Simulation summary

Formula; Symmetry; System; Functional; Remark; Result; measured
polar orthorhombic (Pca21) HfO2 with Ce on 12.5% of the cation sites; -; (001) film at 0% biaxial strain, one quasi-random Hf28Ce4O64 cell; DFT (LDA); not checked against measurements; "unit-cell dimension a 5.218 Å; cell parameter b 5.032 Å; unit-cell edge c 5.061 Å"; -
layered hexagonal (held flat) AlN with Lu on 33.3% of the cation sites; -; clamped to the wurtzite phase's (0001) plane at +2% biaxial strain, one quasi-random Al32Lu16N48 cell; DFT (LDA); not checked against measurements; "unit-cell dimension a 3.356 Å; unit-cell edge c 4.507 Å"; -
rutile TiO2 with 2 Al for Ti and 1 O vacancy in 16 formula units; -; one quasi-random cell, stress-free, space group Cm, the ideal rutile cell's axes a ≤ b; DFT (LDA); not checked against measurements; "length of lattice vector a 4.528 Å; unit-cell edge length b 4.528 Å; cell parameter along the c axis 2.920 Å; V/f.u. 29.92 Å^3; maximum deviation of the cell angles from 90° 0.9 deg"; -
wz-AlN:Mg,Ge with 12.5% Mg and 12.5% Ge as percentages of all cation sites; -; stress-free, one quasi-random Al36Mg6Ge6N48 cell; r²SCAN+rVV10; not checked against measurements; "unit-cell dimension a 3.137 Å; unit-cell edge c 5.026 Å"; -
polar orthorhombic (Pca21) Hf0.5Zr0.5O2 with N on 9.38% of the anion sites and compensating vacancies on 4.69% of the O sites; -; stress-free, one quasi-random Hf16Zr16O55N6 cell; r²SCAN+rVV10; "not checked against measurements; a more distorted form of the stress-free polar phase is lower"; "unit-cell dimension a 5.215 Å; cell parameter b 5.076 Å; unit-cell edge c 5.082 Å"; -
perovskite (SrTiO3)_8 cell with 1 O missing and Ca occupying 1 of the Ti positions; -; lowest arrangement found, stress-free, space group P1, pseudocubic axes a ≤ b ≤ c; DFT-PBEsol; not checked against measurements; "length of lattice vector a 3.910 Å; unit-cell edge length b 3.938 Å; cell parameter along the c axis 3.951 Å; V/f.u. 60.83 Å^3; average inter-octahedral bond angle at the shared anions 166.6 deg; maximum deviation of the cell angles from 90° 0.4 deg"; -
zinc blende GaN with Zn on 8.33% of the cation sites and Zr on 8.33% of the cation sites; -; stress-free, one quasi-random Ga40Zn4Zr4N48 cell; DFT-PBEsol; not checked against measurements; unit-cell dimension a 4.544 Å; -
polar Pca2₁ phase of HfO2 with 6.25 cat.% Ba and compensating vacancies on 3.12% of O sites; -; (001) film at +2% biaxial strain, one quasi-random Hf30Ba2O62 cell; DFT (LDA); not checked against measurements; "unit-cell dimension a 5.330 Å; cell parameter b 5.072 Å; unit-cell edge c 4.991 Å"; -
layered hexagonal (held flat) ZnO with Mg on 50% of the cation sites, with the dopants filling adjacent basal planes in turn; -; stress-free, Zn24Mg24O48 cell; DFT-PBEsol; not checked against measurements; "unit-cell dimension a 3.466 Å; unit-cell edge c 4.292 Å"; -
zinc blende AlN co-doped with 16.7% Ca and 8.33% Ta on the cation sites; -; stress-free, one quasi-random Al36Ca8Ta4N48 cell; DFT-r2SCAN; not checked against measurements; unit-cell dimension a 4.546 Å; -
wz-GaN:Ca,Ge with 16.7% Ca and 16.7% Ge as percentages of all cation sites; -; stress-free, one quasi-random Ga32Ca8Ge8N48 cell; DFT (LDA); not checked against measurements; "unit-cell dimension a 3.240 Å; unit-cell edge c 5.222 Å"; -
anatase TiO2 supercell of 16 formula units with 1 Al and 1 P substituting for Ti; -; lowest arrangement found, stress-free, space group P1, the ideal anatase cell's axes a ≤ b; DFT (LDA); "not checked against measurements; one mode may be slightly unstable"; "length of lattice vector a 3.689 Å; unit-cell edge length b 3.750 Å; cell parameter along the c axis 9.552 Å; V/f.u. 33.03 Å^3; maximum deviation of the cell angles from 90° 0.3 deg"; -
Ni1 P2 Ta1; Pnma; axes b < a < c; DFT-r2SCAN; -; "length of lattice vector a 5.400 Å; cell parameter along the b axis 3.327 Å; unit-cell edge length c 12.145 Å"; -
Ruddlesden-Popper-type Ca4Sn3O10; -; stress-free, space group P21/c, the ideal Ruddlesden-Popper cell's axes a ≤ b; DFT-PBEsol; the Ruddlesden-Popper cell can't hold tilts that may lower it; "length of lattice vector a 3.979 Å; unit-cell edge length b 3.979 Å; cell parameter along the c axis 27.593 Å; V/f.u. 218.25 Å^3"; -
(Mg, Ta) co-doped rutile TiO2 with 1 Mg and 2 Ta on Ti sites in 8 formula units; -; lowest arrangement found, stress-free, space group Imm2, the ideal rutile cell's axes a ≤ b; DFT (LDA); not checked against measurements; "length of lattice vector a 4.603 Å; unit-cell edge length b 4.603 Å; cell parameter along the c axis 2.967 Å; V/f.u. 31.43 Å^3; maximum deviation of the cell angles from 90° 0.1 deg"; -
face-centered cubic Pb; -; -; DFT-PBEsol; the lattice has imaginary phonons at 295 K in one or more functionals; length of lattice vector a 4.9341 Å; a = 4.95 Å (polycrystal, 298 K, X-ray powder diffraction)